An interstitial phosphorus atom (Pᵢ) in tetragonal dititanium nitride (P4₂/mnm) (kick-out configuration with P on the N site, in equilibrium with 1 bar P2, provided no compound precipitates) was studied in r2SCAN+rVV10 on rescaled r2SCAN geometries (remark: not checked against measurements; the lowest interstitial has a host atom off its site, which may take a high barrier to reach; in the undisturbed crystal it would dissolve less, bind to vacancies more strongly and perhaps move faster; beyond the dilute limit, so only a formal value), where its common logarithm of the equilibrium P-to-host atom ratio in solid solution at 100 °C equals 1.8 and its common logarithm of the equilibrium P-to-host atom ratio in solid solution at 400 °C equals -1.1.